Calculated properties

Task: estimate the r2SCAN result for IrNb (Pmma, No. 51) (r2SCAN structure, axes b < c < a).
Answer: product of bulk resistivity and electron mean free path for current along a, with constant mean free path 10.9 ×10⁻¹⁶ Ω m², resistivity–mean free path product for transport along b, constant-λ approximation 6.61 ×10⁻¹⁶ Ω m², resistivity–mean free path product for transport along c, constant-λ approximation 8.51 ×10⁻¹⁶ Ω m² and resistivity × mean free path (constant MFP, based on direction-averaged conductivity) 8.32 ×10⁻¹⁶ Ω m²

Q: What does r2SCAN give for Ba2Bi4Cd3 (Cmce, No. 64) (r2SCAN structure, axes a < c < b) (remark: without dispersion, so weakly bound layers or chains may lie too far apart)?
A: The product of bulk resistivity and electron mean free path for current along a, with constant mean free path is 19.6 ×10⁻¹⁶ Ω m², the resistivity–mean free path product for transport along b, constant-λ approximation is 129 ×10⁻¹⁶ Ω m², the resistivity–mean free path product for transport along c, constant-λ approximation is 61.4 ×10⁻¹⁶ Ω m² and the resistivity × mean free path (constant MFP, based on direction-averaged conductivity) is 39.9 ×10⁻¹⁶ Ω m².